Simulation summary

ScBi3Ru2O9 (C2/m); PBEsol; energy of formation: -1.31 eV/atom
Co₄Ag (R3̄m); PBEsol; energy of formation: 0.23 eV/atom
In3Al4P4Bi3 (R3m); MACE-MPA-0 (machine-learned potential); energy of formation: -0.20 eV/atom
ordered Sn₀.₆₂₅Ge₀.₃₇₅O (P4mm), P4mm configuration, 33% heteroatomic pairs; r²SCAN+rVV10; energy of formation: -1.33 eV/atom
Ti₃MoGa₂ (Cmmm); HSE06; energy of formation: -0.49 eV/atom
Sr₂NCl (Fd3̄m); SevenNet-l3i5+D3(BJ) (machine-learned potential); energy of formation: -1.57 eV/atom
HgCd4Te5 (R3m); PET-MAD-S 1.6 (machine-learned potential); energy of formation: -0.51 eV/atom
NaCl-type NpN; PBEsol; energy of formation: -1.06 eV/atom; vs observed: formation enthalpy -1.58 eV/atom (298.15 K, assessed value, from vaporisation data near 2000 K, vapour pressure measurements)
Cd3Se2Te (P2/m); PBEsol; energy of formation: -0.38 eV/atom
PbZn₄S₅ (I4/mmm); r2SCAN; energy of formation: -0.54 eV/atom
Pd₂AsTe (P6̄m2); BLYP; energy of formation: -0.22 eV/atom
AgZn₂GaS₄ (Ama2); r2SCAN; energy of formation: -0.76 eV/atom
AuPTe₂ (Pm); r²SCAN+D3(BJ); energy of formation: 0.15 eV/atom
Ti₂NbPt (Ama2); MACE-MPA-0 (machine-learned potential); energy of formation: -0.58 eV/atom
Ba₂GeF₈ (C2/m); PBEsol; energy of formation: -3.27 eV/atom
TaTiRu₁₀ (Pmmm); r2SCAN; energy of formation: -0.11 eV/atom
SrMgAl₃ (I4̄m2); PBEsol; energy of formation: -0.19 eV/atom
AgGaTe₂ (I4/mcm); vdW-DF-cx; energy of formation: -0.03 eV/atom; vs observed: AgGaTe2 (I-42d): formation enthalpy -119.6 kJ/mol, or -0.3099 eV/atom (298 K, EMF)
RuNi₃ (Pm3̄m); PET-OMat-S (machine-learned potential); energy of formation: 0.16 eV/atom
InSeO₃F (P1̄); r2SCAN; energy of formation: -1.60 eV/atom
Ti₂NbGe₂ (P4/mbm); r2SCAN; energy of formation: -0.68 eV/atom
Pt2Sn3 (P63/mmc); MS-PBEl (remark: doubtful: it includes the strain energy of another functional's geometry); energy of formation: -0.57 eV/atom
Al2SeS (Cm); rev-vdW-DF2; energy of formation: -0.82 eV/atom
ScPt₂Si₂ (I4/mmm); PBEsol; energy of formation: -0.95 eV/atom